{"formula": "ordered AlSe₀.₅S₀.₅", "case": "2D sheet", "xc": "PBE+D3", "remark": "doubtful", "electron affinity [eV]": 4.0}
{"formula": "GaS", "case": "2D sheet, fixed GaSe cell", "xc": "DFT-PBE", "electron affinity [eV]": 4.7}
{"formula": "CdMnCl₄", "case": "2D sheet, ΔL/L0 = +2% along the in-plane direction orthogonal to a shortest lattice vector, other dimensions clamped", "xc": "hybrid DFT (HSE06)", "electron affinity [eV]": 3.2}
{"formula": "ZrSn3S4Se4", "case": "sheet", "xc": "revPBE", "remark": "doubtful", "electron affinity [eV]": 5.7}
{"formula": "GeBi₂SeTe₃", "case": "2D sheet", "xc": "rSCAN", "remark": "doubtful", "electron affinity [eV]": 5.1}
{"formula": "ZrSe₃", "case": "2D sheet, under an in-plane biaxial strain of +1.6%", "xc": "DFT (LDA)", "electron affinity [eV]": 5.1}
{"formula": "InOCl", "case": "sheet", "xc": "DFT-PBEsol", "electron affinity [eV]": 4.9}
{"formula": "Sb₆STe₈", "case": "2D sheet", "xc": "DFT-PBEsol", "electron affinity [eV]": 4.4}